Crystal & Space group & Case & Method & Remark & Result \\
\hline
In-Ga-Zn oxide (amorphous, 5:1:3 metal atomic ratio) & - & O atom (bonded to 2 In and 2 Zn; to 2 In and 3 Zn without the defect; 3.06 Å from the defect) at interstitial H (charge -1; as a hydroxyl; nearest metals Zn at 2.6 Å, In at 2.6 Å, Zn at 3.0 Å, In at 3.0 Å and In at 3.2 Å) & HSE06 on r²SCAN geometries & such values missed their lab check; a learned potential made the glass; it may ionize in a larger cell; metals trap two of the electrons, and in HSE06 such forms are almost never as stable as charge +1; includes a lasting rearrangement of the glass & nuclear quadrupole coupling constant C_Q of ¹⁷O -1.85 MHz \\
the reaction AlH2(hfac)* → AlH(hfac)* + H* on Rh(111) & - & hfac: hexafluoroacetylacetonate & optB88-vdW//rev-vdW-DF2 & this method puts whole depositions too far uphill & reaction energy for separately adsorbed reactants and products -0.73 eV \\
oxygen vacancy (V_O) in amorphous gallium zinc oxide with Ga:Zn = 5:1 & - & structure 6, 174 atoms per cell & HISS + transition-state theory with r²SCAN prefactors & a learned potential made the glass; not checked against measurements & log10(D [cm²/s]) (q = +2, T = 100 °C) -25.9; log10(D [cm²/s]) (q = +2, T = 200 °C) -20.5; log10(D [cm²/s]) (q = +2, T = 300 °C) -16.9; log10(D [cm²/s]) (q = +2, T = 400 °C) -14.5 \\
amorphous SiO2 with 4.1 OH per nm² & - & (1-ethyl-1,4-cyclohexadiene)(ethylbenzene)ruthenium adsorbed on a full inhibitor layer of butylphosphonic acid (bound by BuPO3H2 + OH* → PC4H10O3* + H2O; 3.4 per nm²), 1.45 nm² cell & r²SCAN+rVV10 & one patch of a glass that a learned potential made; the slab has a lower form & closest approach of the molecule's H to any inhibitor O atom 2.36 Å; z(Ru, precursor) − z(top heavy atom, undisturbed layer) 0.5 Å; Bader charge of the adsorbate 0.02 e \\
Hf(NMe2)4 adsorbed on β-Si3N4(0001) with 6.0 F and 6.0 NH per nm² & - & adsorbed as the whole molecule, 0.67 per square nanometre & RPA@PBEsol//r²SCAN+rVV10 & not checked against measurements & E$_{ads}$ (negative for stable adsorption) -0.40 eV \\
the reaction BHCl* → BCl* + H* on Ir(111) & - & - & rev-vdW-DF2 & not checked against measurements & reaction energy for separately adsorbed reactants and products -1.00 eV \\
one H atom on unsupported defective graphene (single C vacancy) & - & - & rev-vdW-DF2 on r²SCAN+rVV10 geometries & r2SCAN+rVV10 missed the one such barrier measured; only between two bound sites, not for getting free; leaving the opening costs more; partly strain, at r2SCAN+rVV10's lattice constant & barrier height for translocation through the sheet starting from where it lands 0.62 eV \\
dissociation step SiH$_{2}$N(CH$_{3}$)$_{2}$(a) → N(CH$_{3}$)$_{2}$(a) + SiH$_{2}$(a) on the Si-terminated C49-TiSi$_{2}$(021) slab (bulk cell with a < c < b) & - & - & r²SCAN+rVV10//rev-vdW-DF2 & the same calculation in rev-vdW-DF2 missed its lab check; no saddle was found on the path & activation energy along the proposed path, from the adsorbed reactant 0.30 eV \\
zircon-type hafnium silicate & - & $\mathrm{N_{O}}$–$\mathrm{V_{O}}$, spin-1/2 center with charge 0, near-Cs symmetry & r²SCAN on HSE06 geometries & this charge is never the stable one & total spin population on the Hf atoms 0.18 electrons; total spin population on the N atoms 0.12 electrons; total spin population on the O atoms 0.25 electrons; total spin population on the Si atoms 0.46 electrons \\
GeSi3 & P-4m2 & Mg on Ge's site, an ordered alloy & G₀W₀@r²SCAN + r²SCAN relaxation energies & a charge may not be stable; not converged with the cell's size; not checked against measurements & (2−/1−) CTL above the VBM 0.77 eV \\
zincite (zinc oxide) & - & $\mathrm{F_{O}}$ center, charge state +1, free-carrier scattering neglected, directionally averaged & PBEsol (partly with r²SCAN force constants) + T-matrix and Boltzmann transport & the same calculation in r2SCAN missed its lab check on dopants that give free carriers; the defect's scattering is probably a little low & concentration of defects at which the phonon thermal conductivity at 300 K falls by 10% 5.3e+19 cm⁻³; concentration of defects at which the phonon thermal conductivity at 300 K falls by 50% 8.7e+20 cm⁻³ \\
Si$_{0.5}$Ge$_{0.5}$(100)-(2×1) with H-capped dimers (one H per dimer atom) and adsorbed H$_{2}$O & - & adsorbed as the whole molecule, 0.82 per square nanometre & RPA@PBEsol//r²SCAN+rVV10 & not checked against measurements; one random arrangement of the alloy & E$_{ads}$ (negative for stable adsorption) -0.16 eV \\
gaseous HfOBr2 & - & name: dibromooxohafnium & ωB97X-D3(BJ) & - & ω$_{harm}$ (mode 1 of 6, numbered by increasing wavenumber) 26 cm-1; ω$_{harm}$ (mode 2 of 6, numbered by increasing wavenumber) 71 cm-1; ω$_{harm}$ (mode 3 of 6, numbered by increasing wavenumber) 173 cm-1; ω$_{harm}$ (mode 4 of 6, numbered by increasing wavenumber) 239 cm-1; ω$_{harm}$ (mode 5 of 6, numbered by increasing wavenumber) 293 cm-1; ω$_{harm}$ (mode 6 of 6, numbered by increasing wavenumber) 971 cm-1 \\
CHCCH* → CHCC* + H* on the N-terminated ε-TaN(10$\bar{1}$1) surface & - & - & optB88-vdW//rev-vdW-DF2 & the same calculation in rev-vdW-DF2 missed its lab check & forward barrier E$_{a}$,fwd, referenced to the adsorbed reactant 0.80 eV \\
Zn$_{0.67}$Mg$_{0.33}$O (wurtzite), Y content 4.17% of cation sites, compensating cation vacancies 2.08% of cation sites & - & no applied stress, one quasirandom Zn$_{29}$Mg$_{16}$Y$_{2}$O$_{48}$ supercell, lowest-energy route found for polarity inversion of 48 f.u., path unconstrained & HSE06 on r²SCAN+rVV10 geometries & not checked against measurements & energy barrier to polarisation reversal, ΔE$_{b}$ 39.9 meV per formula unit \\
electron-impact dissociative attachment of SbOF$_{2}$ gas forming SbF$_{2}$ and O⁻ & - & - & ωB97M-V//ωB97X-D3(BJ) & not checked against measurements & thermochemical threshold at 0 K 1.69 eV \\
a-HfO$_{2}$ slab with 6.7 surface OH per nm² & - & HfI4 adsorbed, 10 Pa gas pressure, 1.19 nm² cell & transition-state theory on optB88-vdW//r²SCAN+rVV10 & not checked against measurements; one patch of a glass that a learned potential made & log10 θ$_{eq}$ of the intact molecule at 250 °C, neglecting reactions 0.0 \\
hydroxyl-terminated α-Al$_{2}$O$_{3}$(0001) (15.3 μ-OH/nm²) & - & gain peak (mostly the O-H stretch of weakly hydrogen-bonded OH bonded to two Al) in the infrared difference spectrum (after less before, reacting groups only, field normal to the surface, 20 cm-1 line width) of the step O-H* + SiH2Cl2 → O-SiH2Cl* + HCl, 1.4 nm² supercell & r²SCAN+rVV10 & not checked against measurements; the product may have lower forms & increase in infrared intensity per cell (equivalent single line of the same height) 120 km/mol \\
zincblende boron phosphide & F$\bar{4}$3m & $\mathrm{As_{B}}$ center & G₀W₀@r²SCAN + r²SCAN relaxation energies & not converged with the cell's size; not checked against measurements & (1+/2+) CTL above the VBM 1.07 eV \\
4H-silicon carbide & P6$_{3}$mc & $\mathrm{Rh_{i}}$ center, most stable geometry for each charge state & DD-r²SCAN & not checked against measurements & relaxation volume of the defect with charge 0 18.0 Å^3; slope of the defect formation energy versus biaxial strain in the (001) plane (tensile positive) for charge state 0 -520 meV/%; strain derivative of the defect formation energy for uniaxial stress along [100] (tensile strain positive), charge state 0, minimum over defect orientations -232 meV/%; maximum ∂E$_{form}$/∂ε over orientations, uniaxial tension along [100] with lateral relaxation, charge state 0 -166 meV/% \\
the (21-31) twin boundary in hcp Os & - & - & r2SCAN & - & r$_{void}$,max (void center to nearest nucleus) 2.14 Å \\
W (110), bare & - & reaction Hf(NMe2)4 → Hf(NMe2)3* + NMe2* (Hf(NMe2)4 = tetrakis(dimethylamido)hafnium) at a full inhibitor layer of 1,3-dimethylimidazol-2-ylidene (bound by IMe → C5H7N2* + ½ H2; 3.4 per nm²), 1.48 nm² surface unit cell & r²SCAN+rVV10 & not checked against measurements & E$_{TS}$ − E(separated reactants) 1.97 eV; activation barrier from the adsorbed state 2.72 eV; increase in TS energy caused by the inhibitor, relative to the uninhibited surface, each at its best site 5.55 eV; energy change of reaction from isolated reactants to adsorbed products 1.66 eV \\
a-InGaZnO$_{4}$ at a low density of 5.24 g/cm³ & - & O atom (bonded to 2 Ga and 1 Zn; 3.88 Å from the defect) at interstitial H (charge +1; as a hydroxyl; nearest metals Zn at 2.6 Å, In at 2.6 Å, In at 2.7 Å, Zn at 2.9 Å and Zn at 3.1 Å) & LAK on r²SCAN geometries & such values missed their lab check; a learned potential made the glass & nuclear quadrupole coupling constant C_Q of ¹⁷O 4.22 MHz \\
H⁻ + SiH$_{2}$ClSiH$_{2}$⁺ (rearranged) ion-pair channel of gas-phase Si$_{2}$H$_{5}$Cl under electron impact & - & parent molecule: chlorodisilane & r²SCAN-D4//ωB97X-D3(BJ) & not checked against measurements & thermochemical threshold at 0 K 10.26 eV \\
bare anatase TiO2(101) & - & ordered monolayer of the thiol C12H10S (R-SH → RS* + H*, R = biphenyl-4-yl, H* on a surface anion), 5.17 molecules per nm², 2 per cell & rev-vdW-DF2 & this kind of calculation missed its lab check; such tilts were far too large & mean tilt angle θ of the tails relative to the surface normal 13 deg \\
Y on Mo's site beside a vacancy of S in free-standing monolayer 2H-MoS2 & - & - & r²SCAN+rVV10 & such values missed their lab check & (2−/1−) CTL above the VBM 1.85 eV; (2−/1−) CTL below the CBM -0.08 eV; ε(-1/-2) vs. vacuum -4.31 eV \\
Mo(110) with adsorbed BO & - & - & RPBE//rev-vdW-DF2 & the same calculation in rev-vdW-DF2 missed its lab check & formation energy taking BH$_{3}$(g), H$_{2}$O(g) and H$_{2}$(g) as reference states -1.99 eV \\
rutile TiO2 with 2 Y for Ti and 1 O vacancy in 8 formula units & - & lowest arrangement found, (001) film at +2% biaxial strain, space group Imm2, the ideal rutile cell's axes a ≤ b & r²SCAN+rVV10 & not checked against measurements & a 4.841 Å; cell parameter along the b axis 4.841 Å; unit cell parameter c 3.100 Å; cell volume divided by the number of formula units 36.13 Å^3; largest cell-angle deviation Δθ$_{max}$ from 90° 6.1 deg \\
hexagonal gallium nitride & - & $\mathrm{Pd_{Ga}}$ center, overall spin moment 3 μB when the defect charge is 0, 2 μB when it is -1 & HSE06 & such values missed their lab check & structural relaxation energy of the q = 0 state from the atomic positions of the q = -1 state 0.47 eV; Huang–Rhys S of the final charge state 0 after a vertical transition at the geometry of charge state -1 9.2; effective vibrational energy ħΩ of the charge 0 state along the 0/-1 configuration coordinate 43 meV; structural relaxation energy of the q = -1 state from the atomic positions of the q = 0 state 0.49 eV; Huang–Rhys S of the final charge state -1 after a vertical transition at the geometry of charge state 0 9.7; effective vibrational energy ħΩ of the charge -1 state along the 0/-1 configuration coordinate 42 meV \\
AuTl2 & I4/mcm & r2SCAN structure & r²SCAN + Boltzmann transport with a constant mean free path & this method missed its lab check; the bands' parts of the mean Hall coefficient nearly cancel, so unequal scattering could change even its sign & apparent carrier conc. n$_{Hall}$ at 295 K (from magnitude of avg. R$_{H}$) 2.41 ×10²² cm⁻³; μ$_{H}$(295 K) per nm of mean free path 1.51 cm²/Vs \\
gas-phase dissociative electron attachment e⁻ + ZnMe(OtBu) → ZnMe⁻ + OtBu & - & - & ωB97M-V//ωB97X-D3(BJ) & not checked against measurements & thermochemical threshold at 0 K 3.02 eV \\
Si nitride Si-N bond cleavage by OH⁻ (Si(NHSiH$_{3}$)$_{2}$F-NHSiH$_{3}$ cluster, aqueous phase) & - & 3 additional explicit water molecules, 1 M etchant, associative mechanism & LC-ωPBE-D3(BJ)/SMD//B3LYP-D4 & this method missed its lab check; in ωB97M-V/SMD it lies below a neighboring minimum, so is no barrier from that side & free energy of the hydrogen-transfer transition state TS2 with respect to the isolated reactants at 25 °C 22.2 kJ/mol \\